Computed values

GeSi$_5$ (space group I-4m2, #119); PBE; mean atomic volume 21.0 Å^3/atom
KNa$_2$CuO$_2$ (space group I4mm, #107), pressure: 12 GPa; LDA (remark: doubtful); effective mass of electrons 0.86 m0
rock-salt NaBr (space group Fm-3m); LDA; calculated band gap 4.08 eV [measured: band gap = 7.5 eV (rock-salt, approximate)]
PtCu3 (space group Pm-3m), +2.4% uniaxial strain along [001]; MEAM (force field) (remark: without LO-TO splitting); highest optical phonon frequency at Γ 201 cm-1
Si$_7$Ge (space group P-43m, #215); Tersoff (force field); ΔE$_{mix}$ vs. Fd-3m Ge and Fd-3m Si 3.062 meV atom⁻¹
Pt$_2$CuAl (space group I-4m2, #119); PBEsol; elastic tensor component C$_{33}$ 287.0 GPa; elastic tensor component C$_{44}$ 41.09 GPa; isotropically averaged Drude plasma energy 5.736 eV; intraband plasma frequency ω$_p$ (E ∥ ab) 4.794 eV; Drude plasma frequency for light polarized along c 7.263 eV; direction-averaged ρλ 10.63 10⁻¹⁶ Ω m²
rocksalt strontium selenide; PBE; polycrystalline shear modulus in the Voigt-Reuss-Hill approximation 27.18 GPa; Hill-averaged Young's modulus 66.90 GPa; elastic tensor component C$_{11}$ 93.43 GPa; elastic tensor component C$_{12}$ 15.35 GPa; elastic tensor component C$_{44}$ 21.26 GPa; max. Γ phonon freq. (computed cell) 139.8 cm-1
Sr$_2$HgN$_2$ (space group I4/mmm, #139); PBEsol; incompressibility 69 GPa